Calculated properties

Compound, Symmetry, System, Method, Result
monoclinic ordered HfPtZn₀.₅Hg₀.₅, "C2/m, no. 12", -0.8% isotropic strain within the (001) plane, r²SCAN, D(E) averaged from about 0.2 eV below to about 0.2 eV above EF 0.334 states/eV per atom; ΔE vs. the undeformed cell 2.061 meV atom⁻¹; ⟨σ∥⟩ (tension positive) -2.255 GPa
monoclinic ordered Ba₀.₅SrCa₁.₅SiCl₂, "C2, no. 5", -, HSE06, hole effective mass (harmonic mean over directions) 0.418 m₀; Ba₂SrSiCl₂–SrCa₂SiCl₂ mixing energy (Immm endmembers as reference) 6.304 meV atom⁻¹